K2CdTiO4 (space group I-4)
functional: MACE-MPA-0 (machine-learned potential)
remark: doubtful: it relaxed to a cell whose proportions differ from the given one's by over 8%
G_VRH: 12.40 GPa
Young's modulus (Voigt–Reuss–Hill average): 33.71 GPa
stiffness matrix element C11: 87.80 GPa
stiffness matrix element C12: 29.98 GPa
stiffness matrix element C13: 42.14 GPa
stiffness matrix element C33: 35.46 GPa

CsFe2Sb2 (space group I4/mmm)
functional: PET-OMat-S (machine-learned potential)
remark: doubtful: it relaxed to a cell whose proportions differ from the given one's by over 8%
G_VRH: 15.30 GPa
Young's modulus (Voigt–Reuss–Hill average): 39.26 GPa
stiffness matrix element C11: 39.93 GPa
stiffness matrix element C12: 25.30 GPa
stiffness matrix element C13: 23.15 GPa
stiffness matrix element C33: 49.31 GPa

Hf4MgGaN2 (space group P-6m2)
functional: PET-OMat-S (machine-learned potential)
G_VRH: 71.05 GPa
Young's modulus (Voigt–Reuss–Hill average): 179.0 GPa
stiffness matrix element C11: 241.1 GPa
stiffness matrix element C12: 71.25 GPa
stiffness matrix element C13: 72.70 GPa
stiffness matrix element C33: 204.5 GPa

W3Si4 (space group I4/mmm)
functional: PET-OMAD-S (machine-learned potential)
G_VRH: 153.5 GPa
Young's modulus (Voigt–Reuss–Hill average): 374.9 GPa
stiffness matrix element C11: 351.8 GPa
stiffness matrix element C12: 165.2 GPa
stiffness matrix element C13: 136.2 GPa
stiffness matrix element C33: 439.4 GPa

Ba3Sr3Zn2CdIn3 (space group Imm2)
functional: PET-OMAD-S (machine-learned potential)
G_VRH: 13.93 GPa
Young's modulus (Voigt–Reuss–Hill average): 35.52 GPa
ν (Hill average): 0.275
aggregate compressional wave velocity VP: 2.914 km s⁻¹
transverse elastic wave velocity in the polycrystal: 1.623 km s⁻¹
θD from elastic constants: 167.7 K

Li2BaGeO4 (space group I-42m)
functional: MACE-MPA-0 (machine-learned potential)
G_VRH: 35.96 GPa
Young's modulus (Voigt–Reuss–Hill average): 93.45 GPa
stiffness matrix element C11: 133.5 GPa
stiffness matrix element C12: 62.40 GPa
stiffness matrix element C13: 51.69 GPa
stiffness matrix element C33: 107.1 GPa

Mg3Cd2HgSe6 (space group P3m1)
functional: PET-OMat-S (machine-learned potential)
G_VRH: 15.32 GPa
Young's modulus (Voigt–Reuss–Hill average): 41.18 GPa
stiffness matrix element C11: 65.61 GPa
stiffness matrix element C12: 36.43 GPa
stiffness matrix element C13: 30.62 GPa
stiffness matrix element C33: 70.18 GPa

ZrTi3S8 (space group R-3m)
functional: rVV10
G_VRH: 16.62 GPa
Young's modulus (Voigt–Reuss–Hill average): 43.71 GPa
stiffness matrix element C11: 131.2 GPa
stiffness matrix element C12: 28.85 GPa
stiffness matrix element C13: 12.26 GPa
stiffness matrix element C33: 42.18 GPa